Simulation summary

* RhNi₁₅Fe₄ (P4/mmm, #123): r²SCAN Fermi-level DOS projected onto Fe 3d orbitals (per eV per Fe atom) 0.34, Fermi-level DOS projected onto Ni 3d orbitals (per eV per Ni atom) 0.73, Fermi-level DOS projected onto Rh 4d orbitals (per eV per Rh atom) 1.38
* Np₂CsO₇ (P2/m, #10): r²SCAN m*_DOS (electrons) 32 m₀, CB effective density of states at 300 K 4.6e+21 cm⁻³, CB1–CB2 separation within the CBM spin channel 0.81 eV, hole DOS effective mass 34 m₀, effective valence band density of states (300 K) 4.9e+21 cm⁻³, spacing between the uppermost valence band and the next one of like spin 0.46 eV